Computed values

Mn2AlC [R-3m]; r2SCAN; shear modulus of elasticity: 106 GPa; E-modulus: 263 GPa
Cs4Li2Cu4CoAlF24 [P2/m, No. 10]; r2SCAN+U; shear modulus of elasticity: 29 GPa; E-modulus: 74 GPa
HgAuTe2 [P21/c]; r2SCAN+rVV10; shear modulus of elasticity: 19 GPa; E-modulus: 49 GPa
ScAlO3 [R3c, No. 161]; r2SCAN; shear modulus of elasticity: 110 GPa; E-modulus: 277 GPa; vs experiment: ScAlO3 (perovskite, Pnma): shear modulus 140 GPa (isotropic aggregate value)